Co4HfNbSi4 in Cmmm, no. 65
functional: PBEsol
electron-phonon resistivity at 300 K: 14.3 micro-ohm cm

ZrWFe2 in P4/mmm, no. 123
functional: EAM (force field)
remark: without LO-TO splitting
ω_max(Γ): 249 cm-1

LaAuInGa2 in Imm2, no. 44
functional: r2SCAN+SOC
volume: 22.1 A^3/atom

In2AlAsSb2 in I-4m2, no. 119
functional: PET-OMat-S (machine-learned potential)
lattice thermal conductivity at room temperature, averaged over x, y and z: 11.49 W m⁻¹ K⁻¹
κph(300 K) perpendicular to the c axis: 12.70 W m⁻¹ K⁻¹
κl,avg (300 K, no isotope scattering): 11.55 W m⁻¹ K⁻¹

AgTlSnF6 in P312, no. 149
functional: PBEsol
volume: 19.2 A^3/atom

KNa3H2O2Cl2 in Pm
functional: LDA
remark: doubtful: it includes the strain energy of another functional's geometry
formation energy referenced to the P21/m phases of K2HOCl and Na2HOCl: 16.16 meV/atom

MgPb3SnS5 in R3m, no. 160, -2.4% [0001] uniaxial strain
functional: r²SCAN
cell length a: 4.114 Å
unit-cell parameter c: 49.59 Å
density: 6.339 g/cm^3
average nearest-neighbor distance: 2.861 Å
min. Pb–1NN distance: 2.944 Å
longest Pb–X distance (X = first-shell neighbor): 2.980 Å

In2H2O2SeS in Pm, no. 6
functional: PBEsol
remark: doubtful
low-frequency dielectric constant: 10.2

ordered SrS0.25Se0.75 in P4/mmm, no. 123
functional: SCAN
remark: doubtful: it includes the strain energy of another functional's geometry
formation enthalpy: -2.37 eV atom⁻¹

Ca2FeO3 in P-3m1
functional: RPA@r2SCAN
formation enthalpy: -2.58 eV atom⁻¹

NbAuAl2 in P4/mmm
functional: r²SCAN
formation enthalpy: -0.32 eV atom⁻¹

TiSnPtS6 in R3, no. 146, pressure: 2 GPa
functional: r2SCAN0
calculated min. direct gap: 2.425 eV

ordered Ba0.5Sr0.5Ga2 in P6/mmm, no. 191
functional: rMS-RPBEl
average DOS within approximately ±0.2 eV of the Fermi level: 0.482 states/eV per atom

CsTiO6Cl in P312, -2.4% biaxial strain in the (0001) plane
functional: HSE06+BSE
ground-state direct-exciton binding energy: 1.125 eV

ordered Ga0.5Al0.5N in P3m1, no. 156
functional: HSE06+BSE
n_BSE(589 nm): 2.312

K2Li2PbO4 in C2/m, no. 12
functional: rSCAN
remark: doubtful: it includes the strain energy of another functional's geometry
formation enthalpy: -1.65 eV atom⁻¹

Rb4HCl3 in Cmmm, no. 65, pressure: 2 GPa
functional: PET-MAD-S 1.6+D3(BJ) (machine-learned potential)
volume: 30.3 A^3/atom

Cu2Al2SeS3 in Pm, no. 6
functional: r²SCAN
direction-averaged optical dielectric constant: 4.317
n∞ (orientational average): 2.078

HfMoS4 in Pm, no. 6
functional: HSE06+D3(BJ)
average DOS within approximately ±0.2 eV of the Fermi level: 0.162 states/eV per atom
Hill-averaged shear modulus GH: 36.97 GPa
Hill Young's modulus EH: 91.47 GPa
ν (Hill average): 0.237

Sn6SSeTe4 in P3m1, no. 156
functional: LDA
volume: 28.4 A^3/atom

ordered Ga0.5Al0.5P in R3m, no. 160
functional: PET-OMAD-S (machine-learned potential)
formation enthalpy: -0.48 eV atom⁻¹

AlB3N4 in P-4m2, no. 115, -1.5% [110] uniaxial strain
functional: PBEsol
remark: without LO-TO splitting
ω_max(Γ): 1169 cm-1

ZrMoS4 in Pmmn, no. 59, ε = +3.6% along [100], all other strain components zero
functional: rVV10
remark: without LO-TO splitting
ω_max(Γ): 359 cm-1

TiAg2 in Cmcm, no. 63, in the TiCu2 lattice
functional: PBEsol
remark: doubtful
e-ph coupling constant: 0.056
electron mean free path (EMFP) at room temperature: 30.86 nm

Cu2HgGeSe2Te2 in Fmm2, no. 42, under biaxial strain of +0.8% in the (010) plane
functional: r²SCAN
lowest ω_opt(Γ) (< 0 if imaginary): 27.23 cm-1

NaKPdC2 in P3m1, no. 156
functional: sX-LDA
remark: without LO-TO splitting
ω_max(Γ): 1997 cm-1

ZrTiZnGa in I-4m2, no. 119
functional: PBEsol
elastic stiffness c13: 102.6 GPa
elastic stiffness c33: 163.9 GPa
elastic stiffness c44: 96.70 GPa
Drude plasma energy ħω_p averaged over directions: 3.610 eV
intraband plasma frequency ωp (E ∥ ab): 4.035 eV
unscreened plasma frequency along c: 2.557 eV

MgCd2Zn2Se5 in I-4m2, no. 119
functional: HSE06
lowest ω_opt(Γ) (< 0 if imaginary): 38.65 cm-1

LaMgAg in I4/mmm, no. 139
functional: r²SCAN
average DOS within approximately ±0.2 eV of the Fermi level: 0.931 states/eV per atom
Drude plasma energy ħω_p averaged over directions: 3.292 eV
intraband plasma frequency ωp (E ∥ ab): 3.191 eV
unscreened plasma frequency along c: 3.484 eV
product of resistivity and electron mean free path, averaged over directions: 17.71 10⁻¹⁶ Ω m²
product of resistivity and electron mean free path in the ab plane: 18.81 10⁻¹⁶ Ω m²

AlGa2AsO7 in Cm, no. 8
functional: r²SCAN
formation enthalpy: -2.10 eV atom⁻¹

InSiTe3 in P-31m, no. 162, -0.8% [1-100] uniaxial strain
functional: optB88-vdW
calculated min. direct gap: 0.668 eV

In3GaB2As6 in P3m1, no. 156
functional: PBEsol
elastic stiffness c44: 29.24 GPa
ν (Hill average): 0.294
Vickers hardness (empirical model): 4.991 GPa
longitudinal sound speed in the polycrystalline material: 4.523 km s⁻¹
polycrystalline shear wave velocity: 2.444 km s⁻¹
Debye temperature derived from elastic moduli: 289.2 K